Computed values

CrNd₂O₄ (I4/mmm, tetragonal) was studied in DFT (r2SCAN), where its formation energy equals -3.2 eV per atom. Co₅Na₃O₈ (R3̄m, rhombohedral) was studied in r²SCAN+U, where its formation energy equals -1.4 eV per atom. Within r²SCAN+D4, P₅Br₃O₉ (R3m, rhombohedral) is found to have a formation energy of -1.6 eV per atom. Mn₅Na₂Sb₄ (R3̄m, rhombohedral) was studied in DFT (r2SCAN), where its formation energy equals -0.2 eV per atom. Within r²SCAN+rVV10, LiOH (lithium hydroxide) (R3m, rhombohedral) is found to have a formation energy of -1.6 eV per atom. In the lab, LiOH (P4/nmm) shows a formation enthalpy of -487.23 kJ/mol (298 K). Within DFT (PBE), Ta₂CeSi₂N (P4/mmm, tetragonal) is found to have a formation energy of -0.8 eV per atom. Within r²SCAN+D4, Se₆Br₃Cl (P1, triclinic) is found to have a formation energy of -0.1 eV per atom. MoKCl₃ (C2/c, monoclinic) was studied in r²SCAN+U, where its formation energy equals -1.5 eV per atom. O'3-NaNiO2 (C2/m) was studied in DFT (PBE), where its formation energy equals -1.1 eV per atom. Within r²SCAN+rVV10, CoRb₂O₃ (Cmcm, orthorhombic) is found to have a formation energy of -1.5 eV per atom. MnCrO₄ (manganese chromate) (P2/c, monoclinic) was studied in r²SCAN+U, where its formation energy equals -1.9 eV per atom. Ta₂CCl₂ (R3̄m, rhombohedral) was studied in DFT (r2SCAN), where its formation energy equals -1.1 eV per atom. BaGa₂O₄ (barium gallate) (P6₃22, hexagonal) was studied in DFT (PBE), where its formation energy equals -2.2 eV per atom. Os₂NiRe (Cmcm, orthorhombic) was studied in DFT (r2SCAN), where its formation energy equals 0.0 eV per atom. Cs2MgBr4 (Pnma) was studied in HSEsol, where its formation energy equals -1.8 eV per atom. BiSbO3 (R3m) was studied in DFT (PBE), where its formation energy equals -1.2 eV per atom.